tin(IV) selenide, two-dimensional structure by PBE => ionization potential 6.0 eV
magnesium metasilicate(100) surface (C2/m), 20.7-Å-thick slab by PBE => ionization potential 6.5 eV
Ga2TeSe (P3m1), sheet, 2 layers by HSE06@PBE (remark: doubtful) => ionization potential 5.8 eV
AlGaMgO4(11-20) surface (R3m), 4.8-Å-thick slab by BLYP => ionization potential 6.2 eV